At the DFT (r2SCAN) level, LiCuAl2 (Fm-3m) shows a net spin moment of 0.00 μB/atom.
According to DFT (r2SCAN), LaHoO₂Te (P4/nmm) (remark: 4f moments left out) has a net spin moment of 0.00 μB/atom.
According to DFT-PBEsol, SrRuPdAs₂ (I4̄m2) has a net spin moment of 0.00 μB/atom.
According to DFT (r2SCAN), TiNbNi2P16 (P312) has a net spin moment of 0.00 μB/atom.
At the DFT-PBE level, SrBi₃ (Pm3̄n) shows a net spin moment of 0.00 μB/atom.
According to DFT (r2SCAN), Au₂InGa₂ (P6₃/mmc) has a net spin moment of 0.00 μB/atom.
At the DFT (r2SCAN) level, Nb₅B₃C (Amm2) shows a net spin moment of 0.00 μB/atom.
At the r2SCAN+rVV10 level, K₂TeO₃ (P6₃) shows a net spin moment of 0.00 μB/atom.
At the r2SCAN+rVV10 level, Cs₂AuOH (P2₁/m) shows a net spin moment of 0.00 μB/atom.
At the DFT (r2SCAN) level, TlAlO₂ (R3̄c) shows a net spin moment of 0.00 μB/atom.
At the DFT-PBEsol level, MoTe2 (C2/m) shows a net spin moment of 0.00 μB/atom.
According to r2SCAN+U, CuCrO2 (Pnma) has a net spin moment of 0.00 μB/atom.
At the hybrid DFT (HSE06) level, YScS3 (Pnma) shows a net spin moment of 0.00 μB/atom.
According to DFT (r2SCAN), PmAlSi (I41md) (remark: 4f moments left out) has a net spin moment of 0.00 μB/atom.
According to DFT (r2SCAN), CsZnTaTe4 (I-4) has a net spin moment of 0.00 μB/atom.
At the DFT (r2SCAN) level, Cs4CdC16 (P-3m1) shows a net spin moment of 0.00 μB/atom.
At the r2SCAN+rVV10 level, InCl3 (P63/mcm) shows a net spin moment of 0.00 μB/atom.
At the r2SCAN+rVV10 level, HgZn₂Cl₆ (C2) shows a net spin moment of 0.00 μB/atom.
According to DFT (r2SCAN), CaBiSbO₆ (P312) has a net spin moment of 0.00 μB/atom.
According to DFT (r2SCAN), Sc₂MgOs (P4/mmm) has a net spin moment of 0.00 μB/atom.
According to r2SCAN+rVV10, KNaTeO₃ (R3) has a net spin moment of 0.00 μB/atom.
At the rev-vdW-DF2 level, LiBiTe₂ (P3̄m1) shows a net spin moment of 0.00 μB/atom.
According to DFT-PBEsol, GaAl₄ (Cmcm) has a net spin moment of 0.00 μB/atom.
According to r2SCAN+D4, BiZnAsBr₂ (Pm) has a net spin moment of 0.00 μB/atom.